{"compound": "GeO3SeSn", "system": "sheet", "method": "PBE", "remark": "doubtful: the cell and its end members may not have kept one structure", "energy of mixing from SnGeO4 and SnGeSe4 as such sheets [meV/atom]": 79.90}